Simulation summary

[LC-ωPBE-D3(BJ)/SMD//B3LYP-D4] Si-Ge bond breaking by NH2O⁻(aq) in SiGe modeled as a SiH2(OH)-GeH3 cluster, 3 further explicit waters, etchant at 1 mol/L, associative path (remark: this method missed its lab check; ωB97M-V's barriers for Ge and SiGe are far above those from measured etch rates): overall free-energy barrier ΔG‡ (25 °C, largest climb from the reactants or any earlier minimum) = 30.7 kJ/mol, per-bond log10 TST rate (rate in s⁻¹) for 1 M etchant at T = 25 °C = 7.4
[DFT (r2SCAN)] orthorhombic NiSi (Pnma), V_Si–Br complex, Br next to 6 Ni and 2 Si (remark: rough, from a coarse k-mesh): relaxation volume ΔV_rel = 10.3 Å^3
[rev-vdW-DF2] SiCl4* on Mo3Si(110) (Si-terminated) with 14.8 F per nm² pre-adsorbed, 1.35 nm² cell (remark: this method missed its lab check on clean surfaces; the surface itself rearranges; the layer has a lower arrangement that the search missed; may include a further rebuilding of the surface): adsorption energy ΔE_ads (exothermic negative) = -0.35 eV, adsorption energy penalty vs. the clean surface (positive = weaker binding) = 0.08 eV
[HSE06+D3(BJ)//r2SCAN+rVV10] Hf monomer on monolayer MoTe2 (remark: the same calculation in r2SCAN+rVV10 missed its lab check on metal adatoms; the adatom is metastable, as it's lower once it enters or rearranges the surface): adsorption energy relative to the free atom (negative = bound) = -2.219 eV
[DFT (r2SCAN)] orthorhombic RhSi (Pnma), S_i migration, on the way S takes a site of Si and pushes that atom out, at the highest saddle for diffusion along [010], S next to 3 Si and 4 Rh, host Si displaced off the lattice sites: minimum S-Si distance = 2.16 Å, minimum S-Rh distance = 2.27 Å, distance from S to the nearest ideal Si lattice site (vacant) = 1.38 Å, sulfur hopping distance = 1.76 Å
[DFT-PBEsol] superlattice of alternating (110) layers of perovskite BaTiO3 and BaSnO3, 2 and 2 cation planes in turn, stress-free, space group Pma2, pseudocubic axes a ≤ b (remark: not checked against measurements): mean Ti polar displacement along the a axis = 0.000 Å, average b-axis polar displacement of titanium atoms = 0.000 Å, average c-axis polar displacement of titanium atoms = 0.168 Å
[HSE06 on r2SCAN+rVV10 geometries] wurtzite AlN co-doped with Ca (8.33% of cation sites) and Zr (8.33% of cation sites), (0001) film at +2% biaxial strain, one quasi-random Al40Ca4Zr4N48 cell, uniform polarization reversal through the layered hexagonal structure: calculated band gap (at the transition state) = 2.6 eV
[DD-r2SCAN] 4H-SiC (P6_3mc), complex of a magnesium dopant on a silicon site and a carbon self-interstitial, on the quasi-cubic site of Si, net spin 1 μB at charge +1 and 0 μB at charge 0, in a metastable form at charge 0 (remark: it has rearranged away from the named sites): (+1/0) thermodynamic transition level above the valence band edge = 1.32 eV, (+1/0) thermodynamic transition level below the conduction band edge = 2.18 eV
[PBEsol on r2SCAN geometries] hexagonal AlTi2C (P6_3/mmc), zinc diffusion via vacancies, on Al's site, paired with a vacancy of Al (remark: the same calculation in r2SCAN missed its lab check; diffusion in real samples may be far faster): diffusion activation energy at the equilibrium vacancy concentration, bulk Al reference = 3.82 eV
[optB86b-vdW] a bilayer of MoSiGeN4 (N-Ge-N-Mo-N-Si-N from the bottom) on WSi2N4 midway between AbBcBbA BaAcAaB and AbBcBbA CbBaBbC stacking, sites lettered from the bottom, anions in capitals, strained to a common lattice (remark: not checked against measurements): energy relative to AbBcBbA BaAcAaB stacking = 30.37 meV per unit cell, interlayer gap Δz between the interfacial atomic planes = 3.025 Å, potential step ΔV (upper minus lower vacuum) = 567.4 mV
[r2SCAN-D4//ωB97X-D3(BJ)] gas-phase dissociative ionization e⁻ + SiCl3(hfac) → SiCl3⁺ + hfac + 2 e⁻, hfac: hexafluoroacetylacetonato (remark: not checked against measurements): 0 K thermochemical threshold energy = 11.89 eV
[harmonic transition-state theory on rev-vdW-DF2] HCOOH(ads) → CHOH(ads) + O(ads) on Ru(0001) with 0.6 nm⁻² of preadsorbed para-cymene, 1.59 nm² cell, cymene: p-cymene (remark: this method missed its lab check on clean surfaces' barriers; any barrier to entering the layer is left out): log₁₀ of the reaction probability per gas-surface collision at 300 °C, without blocking by the layer = -2.1
[HSE06 at r2SCAN's lattice] monoclinic ZrO2 (P21/c), N on O's site next to Y on Zr's site, charge +4, at a 3-fold site of O, C1 symmetry (remark: the structure may be metastable in r2SCAN): interatomic distance d_N–O from the defect N, averaged over 2 adjacent O atoms = 1.244 Å
[DD-PBE0 on HSE06 geometries] 2H-AlN, complex of a germanium dopant on an aluminum site and interstitial hydrogen, charge -1, spin 1/2, about Cs symmetry, nucleus: N with 3 Al at 1.85 to 1.89 Å and 1 Ge at 2.01 Å, 2.01 Å from the atom with the most spin, mean of 2 alike (remark: this charge is never the stable one): isotropic hyperfine parameter A_iso of ¹⁴N = 39.5 MHz, ¹⁴N anisotropic hyperfine constant b (A∥ = a + 2b) = 4.71 MHz, quadrupolar coupling constant C_Q for nitrogen-14 = 1.33 MHz, Voronoi spin population of the atom = 0.102 electrons
[ωB97M-V/C-PCM//B3LYP-D4] the aqueous cleavage of the In-As bond of InCl2(H2O)-AsH2 (a cluster model of InAs) by H3PO4, 3 further explicit waters, etchant at 1 mol/L, a path on which the metal first binds the new group (remark: this method missed its lab check; the metal has fewer neighbors than in many solids, so may react far more easily than its film; the metal may hold too few waters; ωB97M-V's barriers on metals are below measured ones): overall free-energy barrier ΔG‡ (25 °C, largest climb from the reactants or any earlier minimum) = 65.2 kJ/mol, per-bond log10 TST rate (rate in s⁻¹) for 1 M etchant at T = 25 °C = 1.4
[r2SCAN+rVV10] clean GaAs(110), reaction AsH3(g) → AsH2* + H* (dissociative adsorption; AsH2 goes to the Ga atom and H to the As atom) at two top atoms that face each other across a trough (bare Ga and bare As), 1.35 nm² cell: ZPE correction to the activation barrier, relative to the adsorbed state = -0.10 eV, difference in zero-point energy between the transition state and the separated reactants = -0.04 eV, ΔE_ZPE of adsorption, prior to reaction = 0.06 eV, change in the product's energy relative to the separated reactants on including ZPE = 0.04 eV